{"compound": "alpha-quartz SiO2", "space_group": "P3221", "system": "F on O's site, net spin 0 μB at charge +1 and 1 μB at charge 0", "method": "DFT-r2SCAN", "remark": "one charge is never the lowest (negative U); one vibration describes it poorly; such barriers missed their lab check, and real ones can be far lower", "classical barrier for hole capture at charge state 0 (configuration-coordinate diagram) [eV]": 0.58}
{"compound": "B2 ScCu", "space_group": "Pm-3m", "system": "averaged over orientations, single crystal with fully diffuse surfaces", "method": "RPBE + a Boltzmann size-effect model", "remark": "not checked against measurements; its bulk resistivity comes from a calculation that missed its lab check", "resistivity of a 5 nm wide square wire at 295 K [uOhm cm]": 39.4, "resistivity of a 10 nm wide square wire at 295 K [uOhm cm]": 28.8, "resistivity of a 20 nm wide square wire at 295 K [uOhm cm]": 23.7, "resistivity of a 50 nm wide square wire at 295 K [uOhm cm]": 20.9}